Calculated properties

Task: estimate the r2SCAN meta-GGA result for Ta5GaSn2 (3 2 1) (space group I4/mcm).
Answer: surface energy 1.98 J/m^2